DFT results

In the lab, undoped GeSe2 (amorphous) shows an optical gap of 2.25 eV. At the LDA level, I substituting for Se in GeSe2 [C2/m] (1 in 24) shows a theoretical widest band gap in the vicinity of the Fermi level of 0.594 eV and a theoretical energy gap between occupied and unoccupied states of 0.000 eV.

According to r2SCAN+D3(BJ), a sulfur-for-selenium substitution (site 1 of 3) in alpha-As2Se3 (on 1 of 24 sublattice sites) has a substitution energy of -0.2 eV.